Computed values

r2SCAN+rVV10 gives the band of the antisymmetric N-C stretch of CH3 bonded to N (mixed with the rock of CH3 bonded to N; the lower in wavenumber of 2 such; 2 modes per cell) at the reacting site after the step Ta(NMe2)5 → Ta(NMe2)4* + NMe2* on clean Ru(0001) (1.0 nm² supercell) (remark: the product may have lower forms) a bond length averaged over the stretching bonds of 1.467 Å, a Cartesian harmonic force constant k coupling the two atoms along their bond of 17.5 eV/Å² and a relative contribution of the named vibration to the band of 52 %.
r2SCAN+rVV10 predicts that the band of the Si-O stretch of O bonded to Ga and Si (one mode per cell) at the reacting site after the step O-H* + Si(OEt)4 → O-Si(OEt)3* + EtOH on amorphous InGaZnO4 surface carrying 6.9 × 10¹⁴ OH/cm² (1.2 nm² supercell) (remark: such values missed their lab check in r2SCAN+rVV10; one small patch, and a learned potential made the glass; the product may have lower forms) has a harmonic vibrational frequency of 1037 cm^-1 and a harmonic frequency with H replaced by D of 1021 cm^-1.
LAK on r2SCAN geometries gives a Zn atom (bonded to 5 O; 3.35 Å from the defect) at interstitial H (charge +1; as a hydroxyl; nearest metals Zn at 2.3 Å, In at 2.7 Å, Zn at 2.8 Å, In at 2.9 Å and Zn at 3.0 Å) in amorphous In-Zn oxide (In:Zn = 1:2) (remark: such values missed their lab check; a learned potential made the glass; includes a lasting rearrangement of the glass) a C_Q(⁶⁷Zn) of -13.6 MHz.
RPBE//rev-vdW-DF2 predicts that the elementary step NiCl2(ads) + Si(ads) → NiCl(ads) + SiCl(ads) on Si-terminated NiSi2(111) at a precoverage of 15.6 Si nm⁻² (1.15 nm² surface supercell) (remark: an adsorbed state may be short-lived; the surface itself rearranges; a lower path, on which other bonds change too, may exist; the path may rise further; only an estimate, as no saddle converged) has an E_a,rev (from separately adsorbed products) of 1.20 eV.
PBEsol ΔSCF on r2SCAN+rVV10 geometries gives a surface N atom (bonded to 2 H, and to O of the adsorbate; accepting an H bond from N, donating an H bond to N; 0.4 Å above the adsorbate-free surface's top heavy atom) beside reacted atomic O (turned into H2NO (with NH2 from the slab, on Si)) on NH2-terminated α-cristobalite SiO2(101) (4.9 NH2/nm²) (surface concentration Γ = 0.61 nm⁻²) (remark: its lab check passed, but had no case like this; one of several forms of this termination; the surface is metastable, as it has a lower form; other products may be lower) an E_B(N 1s) (adsorbate-free surface E_vac = 0, calibrated to one experimental line) of 404.88 eV.
r2SCAN gives an O atom (neighbours In at 2.10 Å (which has 5 O), In at 2.15 Å (5 O), In at 2.16 Å (6 O); 2.56 Å from the defect) at interstitial H (charge -1; as H on metal; nearest metals In at 1.8 Å, Ga at 2.3 Å, Ga at 2.5 Å, In at 3.0 Å and In at 3.1 Å) in amorphous In-Ga mixed oxide with a molar In-to-Ga ratio of 1:2 (remark: such values missed their lab check; a learned potential made the glass; usually not the lowest form at this charge) an oxygen-17 quadrupolar coupling C_Q of 5.31 MHz and an asymmetry η_Q of the quadrupole coupling tensor of 0.43.
DD-PBE0 on HSE06 geometries gives a Zr–Cu defect pair (Zr_Hf–Cu_i) in monoclinic HfO2 (charge +2, spin 1/2, about C1 symmetry, nucleus: Cu with 4 O at 1.90 to 1.91 Å and 2 Hf at 2.55 Å, part of the defect and with the most spin) (remark: not checked against measurements) a ⁶³Cu quadrupole coupling constant C_Q of 15.2 MHz.
r2SCAN predicts that Au_i diffusion in c-BN (path: the lowest for long-range travel, charge -1) (remark: not checked against measurements) has a migration barrier of 5.52 eV, a migration volume ΔV_m = ∂E_m/∂P of 2.8 Å^3, a dE_m/dε for in-plane biaxial strain, (001) plane (ε > 0 in tension, min. over orientations) of -217 meV/%, a highest slope of migration energy vs. tensile biaxial strain in the (001) plane among hop orientations of 21 meV/%, a minimum strain derivative of the migration barrier over orientations, uniaxial stress along [110] (tensile strain positive) of -254 meV/% and a largest (most positive) strain coefficient of the migration energy among orientations, under uniaxial tension along [110] of 68 meV/%.
HSE06 gives N_O defect near the interface between amorphous Al2O3 and the amorphous InGa3Zn2O8 beneath it (a-Al2O3 side, 1.2 Å from interface 1, local coordination 2 Al + 1 Ga) (remark: one site in one model) a total spin moment in charge state -1 of 0.00 Bohr magnetons, a shortest bond length of the N atom, to Al, charge state -1 of 1.819 Å and an intrinsic atomic orbital (IAO) partial charge of N in charge state -1 of -1.11 e.
r2SCAN molecular dynamics gives one impact of a neutral 50 eV Ar atom on rearranged amorphous Al2O3 with F (normal incidence, impact parameters 0.41 Å to Al (1.6 Å deep) and 1.94 Å to O (0.8 Å deep), slab at 0 K, depth measured from the topmost host atom, positive inward) (remark: one trajectory, not a mean; a learned potential made the glass) a change in potential energy ΔU at t = 0.8 fs of -0.05 eV, a change in potential energy ΔU at t = 5 fs of 0.01 eV, a change in potential energy ΔU at t = 9.2 fs of 0.69 eV, a change in potential energy ΔU at t = 13.4 fs of 4.31 eV, a change in potential energy ΔU at t = 18.7 fs of 23.75 eV and a change in potential energy ΔU at t = 19.6 fs of 25.43 eV.
r2SCAN+rVV10 gives one F atom on free-standing graphene with a trivacancy (remark: not checked against measurements; roughly relaxed, and needn't be a minimum or a saddle) an energy relative to the free atom held at the neck of the widest channel of -4.30 eV.
r2SCAN+rVV10 predicts that an N atom (in C6H18N3Sn; bonded to 2 C and Sn) of reacted Sn(NMe2)4 (split into C6H18N3Sn (on In) and C2H6N (on P)) on bare InP(110) surface (surface concentration Γ = 0.68 nm⁻²) (remark: other products may be lower) has a smallest bonded N–C distance of 1.44 Å, a longest N-C bond distance of 1.45 Å, a d(N–Sn) of 2.08 Å and a z − z(top heavy atom of the adsorbate-free surface) of 4.3 Å.
HSE06 predicts that V_O with added N near the a-HfO2/a-In3GaZn2O8 interface (a-In3GaZn2O8 side of interface 1, d = 0.5 Å) (remark: one site in one model; a metastable level; the glass itself may hold the carrier; the passivant doesn't stay bonded at the defect; the defect moves or rebonds away from this site; includes a wider rearrangement of the stack; its depth differs with its charge; this method missed its lab check) has a (+4/+3) charge transition level above the VBM of amorphous In3GaZn2O8 of 1.47 eV.
r2SCAN+rVV10//rev-vdW-DF2 predicts that the dissociation of adsorbed CH3OH into adsorbed CH3O and H on O-precovered Ir(111) (9.7 O atoms per nm²) (1.03 nm² surface supercell) (remark: not checked against measurements; the layer rearranges into a higher form than its reference, and a lower one may exist; the search may have missed a lower arrangement of the layer) has a reaction energy at infinite separation of the adsorbed species of 1.02 eV.
PBE0-D3(BJ)/SMD//B3LYP-D4 gives the aqueous cleavage of the Si-O bond of Si(OSiH3)2F-OSiH3 (a cluster model of SiO2) by OH⁻ (3 further explicit waters, etchant at 1 mol/L, associative path) (remark: this method missed its lab check; no saddle was found, so a constrained structure stands in for it) a Gibbs free energy of the first transition state (Si-O bond formation) relative to the separated reactants at 25 °C of 44.5 kJ/mol.
RPBE predicts that Ti substituted on the Cu sublattice at the Al-terminated θ-CuAl2(001) ‖ O-terminated α-quartz SiO2(0001) coincidence interface (interfacial solute density of one atom per 1.08 nm², 3:5 surface cells in coincidence at 15°, SiO2 side strained by 3.5% and -0.4%) (remark: the same calculation in r2SCAN missed its lab check; an idealized interface, with no sites tried inside the SiO2; the partner has distorted; may depend strongly on the coverage; the conductor would break within itself first; the fracture surfaces are metastable; the bare oxygen-rich face may have a lower form) has a free-surface minus interface segregation energy per solute atom (Rice-Wang, negative = embrittling), with the solute on the CuAl2 fracture surface of 0.35 eV.
r2SCAN predicts that an O atom (bonded to 2 Ga and 1 Zn; to 3 Ga without the defect; 4.00 Å from the defect) at an O vacancy (charge 0; the missing O was bonded to 1 In, 1 Ga and 1 Zn; nearest metals In at 2.3 Å, Zn at 2.3 Å, Ga at 2.6 Å, Ga at 2.6 Å and Zn at 3.2 Å) in a-InGaZnO (In:Ga:Zn = 1:4:1) (remark: such values missed their lab check; a learned potential made the glass; it may ionize in a larger cell; includes a lasting rearrangement of the glass) has an oxygen-17 quadrupolar coupling C_Q of 5.32 MHz and an asymmetry η_Q of the quadrupole coupling tensor of 0.48.
transition-state theory on RPBE//r2SCAN+rVV10 predicts that the etch step (*N)2(*NH)Si(NH2) + HCl(g) → (*N)2(*NH)SiCl + NH3(g) (HCl replacing NH2) on β-Si3N4(0001) with 6.0 NH2 and 6.0 NH per nm² (1.50 nm² cell) (remark: r2SCAN+rVV10 missed its lab check on barriers; a higher saddle may lie on the way; the saddle covers only a later part of the step; this method's largest rise lies between other states) has a base-10 logarithm of the forward rate constant in s⁻¹ at 25 °C, with the adsorbed state as the initial state of -18.5, a base-10 logarithm of the forward rate constant in s⁻¹ at 250 °C, with the adsorbed state as the initial state of -4.9 and a base-10 logarithm of the forward rate constant in s⁻¹ at 600 °C, with the adsorbed state as the initial state of 2.3.
RPBE predicts that diffusion of the pair of substitutional Fe and a vacancy on Ti sites along the Σ3 (112)[1-10] symmetric tilt grain boundary in rock-salt TiN (remark: not checked against measurements) has a segregation energy relative to the same defect in bulk TiN (negative = favourable) of -1.45 eV.
PBEsol gives the band of the Si-O stretch of OH bonded to Si (2 modes per cell) at the reacting site after the step O-H* + MoO2Cl2 → O-MoO2Cl* + HCl on Si0.5Ge0.5(100), with OH on each dimer's Si and H on its Ge, on alternate sides of the row (1.2 nm² cell) (remark: not checked against measurements; one random arrangement of the alloy; the product may have lower forms; rough, from few k-points) an IR band intensity per simulation cell (sum over both field directions parallel to the surface) of 450 km/mol.
ωB97X-D3(BJ) gives the gas-phase oxidative addition Ir(acac)(CO)2 + HBr → IrH(acac)Br(CO)2 (acac: acetylacetonate) (remark: the path may end in a higher isomer of the product) a Hirshfeld charge of the iridium atom in the product of 0.23 e.
r2SCAN ΔSCF on HSE06 geometries gives an added W atom (bonded to 4 O at 1.74 to 1.82 Å; 1.4 Å into the amorphous InGaZnO4 from the interface) at W on Ga's site with added F (charge +2; at the interface) in a stack of a-Al2O3/a-InGaZnO4 stack (remark: atoms' shifts narrowly missed their lab check; one small model of the interface; includes a wider rearrangement of the stack; atoms move off their sites; a final state kept from drawing electrons into an empty level) a W 4f7/2 BE vs. amorphous InGaZnO4 VBM (calibrated to one measured line) of 33.82 eV.
harmonic transition-state theory on r2SCAN+rVV10//rev-vdW-DF2 gives decomposition of adsorbed CH3NH2 to adsorbed CH3 and adsorbed NH2 on Al/Ru-terminated RuAl(110) (remark: the same calculation in rev-vdW-DF2 missed its lab check on barriers; the slab's lower magnetic state isn't used) a log10 k_f(200 °C) in s⁻¹ of -8.3, a log10 k_f(300 °C) in s⁻¹ of -4.6, a log10 k_f(400 °C) in s⁻¹ of -2.0, a log10 of the backward rate constant in site⁻¹ s⁻¹ at 300 °C and unit coverages of -8.4 and a base-10 logarithm of the reactive sticking coefficient at 300 °C of -10.0.
ωB97X-D3(BJ) predicts that the reactant adduct in the vapor-phase protolysis step Mo(OH)3Cl2 + H2O → Mo(OH)4Cl + HCl (calculated as a doublet) has a r_H–Cl (bond formed during the reaction) of 2.98 Å and a MBO(H–Cl) for the bond formed during the reaction of 0.00.